We ran r2SCAN+rVV10 on AgInSe2 in R-3m and found that its density of states within about 0.2 eV of the Fermi level is 0.227 states/eV per atom and its mean Fermi velocity is 3.640 10⁵ m/s. We ran MACE-MPA-0 (machine-learned potential) on Al$_3$In$_4$P$_2$Sb$_5$ in R3m (on the lattice of In4Al3As2Sb5) and found that its lowest optical phonon at the zone centre (negative if imaginary) is 22.69 cm⁻¹. When Zr2MoPd in P4/mmm is calculated with r2SCAN, the volume is 18.5 Å³/atom. We ran MGGAC on NbO$_4$Rh in I4$_1$md and found that its theoretical band gap is 1.62 eV. When CdKLiTe$_2$ in I$\bar{4}$m2 is calculated with PET-OMAD-S (machine-learned potential), the shear modulus (Hill average) is 7.70 GPa, the Young's modulus (Hill average) is 20.42 GPa, the elastic constant C11 is 45.51 GPa, the elastic constant C12 is 6.29 GPa, the elastic constant C13 is 9.79 GPa and the elastic constant C33 is 34.53 GPa. We ran r2SCAN on CdHgSe$_3$Zn in Pmm2 and found that its density is 6.344 g/cm³, its mean distance to the nearest neighbour is 2.525 Å, its lattice constant a is 4.215 Å, its lattice constant b is 12.70 Å, its lattice constant c is 6.015 Å and its mean distance from the Se site to its 4 nearest neighbours is 2.596 Å. When thortveitite-type O$_7$Si$_2$Y$_2$ is calculated with r2SCAN+D3(BJ) (remark: without LO-TO splitting), the highest zone-center phonon is 1087 cm-1. When CuFMgTe in P4/nmm is calculated with WC (remark: doubtful: the gap is so narrow that the bands may be crossed or inverted), the theoretical smallest direct gap is 0.209 eV.